First-principles data

chalcopyrite MgGeP2, rhodium on the germanium site, on 1 of 8 sublattice sites; r2SCAN meta-GGA; net spin moment of the cell 0.997 μB; largest spin moment on one atom 0.325 μB
MgSb2P2O10 [P1], germanium on the phosphorus site (site 1 of 2), on 1 of 6 sublattice sites; optB88-vdW; net spin moment of the cell 0.996 μB; largest spin moment on one atom 0.262 μB
CaZnAsH [R-3m], neutral calcium self-interstitial, cell size N_atoms = 56; r2SCAN+D3(BJ) (remark: doubtful); net spin moment of the cell 0.486 μB; largest spin moment on one atom 0.018 μB
α-CuGaO2, ruthenium on the gallium site, 25% Ru-doped; r2SCAN meta-GGA; net spin moment of the cell 1 μB; largest spin moment on one atom 0.838 μB
CdInAlSe4 [I-4], P substituting for Se, 1 in 20; DFT (PBEsol); net spin moment of the cell 1 μB; largest spin moment on one atom 0.405 μB
RhAlCl6, nickel on the rhodium site in a sheet, on 1 of 4 sublattice sites; r2SCAN+rVV10; net spin moment of the cell 1 μB; largest spin moment on one atom 1.299 μB
α-V2O5 [Pmmn], Mn substituting for V, 1 in 8; PBEsol+U; net spin moment of the cell 2 μB; largest spin moment on one atom 2.033 μB
Cd6STe5 [P3m1], silver on the cadmium site (site 4 of 6), on 1 of 18 sublattice sites; r2SCAN meta-GGA (remark: doubtful: the moment doesn't fit the electron count, so bands are partly filled on this k-mesh); net spin moment of the cell 0.549 μB; largest spin moment on one atom 0.071 μB
NiF4 [P-1], oxygen on the fluorine site (3-fold site), on 1 of 28 sublattice sites; r2SCAN meta-GGA; net spin moment of the cell 15 μB; largest spin moment on one atom 1.821 μB
MgTa2O6 [P42/mnm], gold on the magnesium site, on 1 of 4 sublattice sites; DFT (PBEsol) (remark: doubtful); net spin moment of the cell 0.500 μB; largest spin moment on one atom 0.239 μB
Mg5ZnN4 [Pmmn], C substituting for N (6-fold site), 1 in 16; r2SCAN+D3(BJ); net spin moment of the cell 1 μB; largest spin moment on one atom 0.474 μB
rutile TiO2, bromine on the oxygen site, 12.5% Br-doped; BLYP (remark: doubtful: the moment doesn't fit the electron count, so bands are partly filled on this k-mesh); net spin moment of the cell 0.811 μB; largest spin moment on one atom 0.312 μB
MnFe2PtNi12 [I4/mmm], neutral nitrogen in an interstitial position, cell size N_atoms = 32; HSE06 hybrid DFT; net spin moment of the cell 40.37 μB; largest spin moment on one atom 3.964 μB
β-Y2Si2O7 [C2/m], Fe substituting for Si, 1 in 6; r2SCAN meta-GGA; net spin moment of the cell 4 μB; largest spin moment on one atom 3.053 μB
Bi2InS4Cl [C2/m], Si substituting for Bi, 1 in 6; r2SCAN meta-GGA; net spin moment of the cell 1 μB; largest spin moment on one atom 0.295 μB
Ba3NbFe2O9 [P-3m1], rhodium on the iron site, on 1 of 4 sublattice sites; HSE06 hybrid DFT; net spin moment of the cell 14.87 μB; largest spin moment on one atom 4.137 μB
hexagonal LaH3O3 [P63/m], neutral La vacancy, 28-atom cell; mBEEF; net spin moment of the cell 3.001 μB; largest spin moment on one atom 0.371 μB
cinnabar-type CdTe [P3121], manganese on the cadmium site, on 1 of 12 sublattice sites; DFT (PBEsol); net spin moment of the cell 5 μB; largest spin moment on one atom 4.283 μB
GeO2 [I4/m], V substituting for Ge, 25% V; r2SCAN meta-GGA; net spin moment of the cell 1 μB; largest spin moment on one atom 0.887 μB
LiO [P42/mnm], neutral hydrogen in an interstitial position, cell size N_atoms = 32; PBEsol0 (remark: doubtful); net spin moment of the cell 1 μB
CuSiO3 [Pmma], platinum on the copper site, on 1 of 6 sublattice sites; r2SCAN meta-GGA (remark: not the ground state); net spin moment of the cell 5 μB; largest spin moment on one atom 0.724 μB
Ba5V5O14 [P-3m1], yttrium on the vanadium site (site 1 of 3), on 1 of 5 sublattice sites; HSE06 hybrid DFT; net spin moment of the cell 5 μB; largest spin moment on one atom 1.924 μB
NiS6F2 [C2/m], oxygen on the fluorine site, on 1 of 8 sublattice sites; r2SCAN+rVV10; net spin moment of the cell 1 μB; largest spin moment on one atom 0.541 μB
RbInMo2O8 [P-3m1], neutral rubidium self-interstitial, cell size N_atoms = 36; r2SCAN meta-GGA; net spin moment of the cell 1 μB; largest spin moment on one atom 0.098 μB